{"formula": "Na2LaO6I", "sg": "R-3, rhombohedral", "xc": "HSE06+SOC", "theoretical width of the largest electronic gap close to E_F [eV]": 4.414, "theoretical E_LUMO − E_HOMO [eV]": 4.414}
{"formula": "ordered ZnS0.125Se0.875", "sg": "P3m1, trigonal", "case": "Cl_Se center (site 3 of 7), 1 in 21", "xc": "HLE16", "theoretical width of the largest electronic gap close to E_F [eV]": 2.396, "theoretical E_LUMO − E_HOMO [eV]": 0.000}